Ru(cyclo-CCHCHCHCH)* → Ru* + cyclo-CCHCHCHCH* on Ru(0001) was studied in non-spin-polarized r2SCAN+rVV10//rev-vdW-DF2 in VASP (remark: the same calculation in rev-vdW-DF2 missed its lab check; these minima needn't be the lowest), where its Ea (forward, from the last local minimum before the TS) equals 0.896 eV and its ETS − E(local minimum just after the TS) equals 0.206 eV.
Within non-spin-polarized r2SCAN+rVV10//rev-vdW-DF2, the reaction COH* → OH* + C* on IrSi(011) (remark: the same calculation in rev-vdW-DF2 missed its lab check; these minima needn't be the lowest) is found to have an Ea (forward, from the last local minimum before the TS) of 1.034 eV and an ETS − E(local minimum just after the TS) of 1.148 eV.
Within non-spin-polarized r2SCAN+rVV10//rev-vdW-DF2, the reaction CHOH* → CH* + OH* on Rh(211) (remark: the same calculation in rev-vdW-DF2 missed its lab check; these minima needn't be the lowest) is found to have an Ea (forward, from the last local minimum before the TS) of 0.272 eV and an ETS − E(local minimum just after the TS) of 1.668 eV.
the reaction cyclo[C(CH2CH3)CH2CH2CH2CH2]* → cyclo[C(CH2CH3)CH2CH2CH2CH]* + H* on δ-Ni2Si(100) was studied in non-spin-polarized r2SCAN+rVV10//rev-vdW-DF2 (remark: the same calculation in rev-vdW-DF2 missed its lab check; these minima needn't be the lowest), where its Ea (forward, from the last local minimum before the TS) equals 0.018 eV and its ETS − E(local minimum just after the TS) equals 0.170 eV.
Within non-spin-polarized r2SCAN+rVV10//rev-vdW-DF2 in VASP, CC(C)O* dissociation into CCO* and C* on Mo(110) (remark: the same calculation in rev-vdW-DF2 missed its lab check; these minima needn't be the lowest) is found to have an Ea (forward, from the last local minimum before the TS) of 0.299 eV and an ETS − E(local minimum just after the TS) of 1.213 eV.
Within non-spin-polarized r2SCAN+rVV10//rev-vdW-DF2 in VASP, the reaction CH3CHCH2* → CH2CHCH2* + H* on MnP-type RhSi(011) (remark: the same calculation in rev-vdW-DF2 missed its lab check; these minima needn't be the lowest) is found to have an Ea (forward, from the last local minimum before the TS) of 0.205 eV and an ETS − E(local minimum just after the TS) of 0.395 eV.
Within non-spin-polarized r2SCAN+rVV10//rev-vdW-DF2 in VASP, the reaction SiHBr* → SiH* + Br* on tetragonal MoSi2(112) (remark: the same calculation in rev-vdW-DF2 missed its lab check; these minima needn't be the lowest) is found to have an Ea (forward, from the last local minimum before the TS) of 0.089 eV and an ETS − E(local minimum just after the TS) of 0.648 eV.
Within non-spin-polarized r2SCAN+rVV10//rev-vdW-DF2 in VASP, the reaction cod* → cyclo[CH2CH2CHCHCH2CHCHCH]* + H* on IrAl(110) (cod: 1,5-cyclooctadiene) (remark: the same calculation in rev-vdW-DF2 missed its lab check; these minima needn't be the lowest) is found to have an Ea (forward, from the last local minimum before the TS) of 0.820 eV and an ETS − E(local minimum just after the TS) of 0.663 eV.